HSE06 ΔSCF on r2SCAN geometries predicts that an O atom (neighbours Ga at 1.84 Å (which has 4 O), In at 2.10 Å (4 O), In at 2.15 Å (6 O); 2.65 Å from the defect) at an O vacancy (charge 0; the missing O was bonded to 1 In, 1 Ga and 2 Zn; nearest metals Zn at 2.1 Å, Ga at 2.2 Å, In at 2.3 Å, Zn at 2.4 Å and Zn at 3.0 Å) in underdense amorphous InGaZnO$_4$ of density 4.75 g/cm³ (remark: not checked against measurements; a learned potential made the glass) has an O 1s core-level shift (CLS) from the mean O binding energy in the pristine film of 0.10 eV. PBEsol ΔSCF on r2SCAN+rVV10 geometries gives an O atom (in C2HO3Ru; bonded to C; one of 2 alike) of the adsorbed product of the step O-Ru(C5H5)(CO)2* + H2O → O-Ru(OH)(CO)2* + CpH (earlier: RuCpEt(CO)2 binds at O-H and loses Et as C2H6) on (101)-oriented α-cristobalite SiO$_2$ with a single-silanol surface concentration of 4.9 × 10¹⁴ cm⁻² (adsorbed at a surface density of 0.61 × 10¹⁴ per cm²) (remark: not checked against measurements; the product may have lower forms) a core-level O 1s binding-energy shift (relative to O bonded to C in gaseous RuCpEt(CO)2) of 1.12 eV.